Simulation summary

| crystal | symmetry | theory | mean atomic volume [Å³ per atom] |
|---|---|---|---|
| As7Ho2Ni12 | P-6 | r2SCAN meta-GGA | 13 |
| AgNTi2 | P-3m1 | r2SCAN meta-GGA | 14 |
| Li11O16Ti5 | P-1 | r2SCAN meta-GGA | 9 |
| Cs2CuO8V2 | P21 | r²SCAN+U | 19 |
| Ag3S6Sc2Y | P31m | r2SCAN meta-GGA | 22 |
| BaO4SiSr | Pnma | r2SCAN meta-GGA | 15 |
| Pb3SSe2 | Pmmn | r²SCAN+rVV10 | 28 |
| LiAgAlBS4 | I-4 | r2SCAN meta-GGA | 18 |
| Ba2S9Sr6Yb | P-31m | r²SCAN+rVV10 | 28 |
| strontium fluoroberyllate | I41/amd | r2SCAN meta-GGA | 14 |
| NaAl26B54 | P6/mmm | r2SCAN meta-GGA | 8 |
| lead metavanadate | C2/c | r2SCAN meta-GGA | 15 |
| LiO12Rh7 | R3 | r2SCAN meta-GGA | 10 |
| ZnMnSnO4 | P4122 | r2SCAN meta-GGA | 12 |
| KN18Sc2Si6W6 | C2/m | r2SCAN meta-GGA | 12 |
| ZnPd(BO3)2 | P21/c | r²SCAN+rVV10 | 9 |